- Si hopping along O-Si⁴⁺-O at a Si(110)/SiO2 interface, model A (around 20: Si-O-Si 139° and 135°) at -0.1% strain: PET-MAD (a learned potential) E_f (relative to the atom in c-Si) 4.63 eV, diffusion barrier 0.187 eV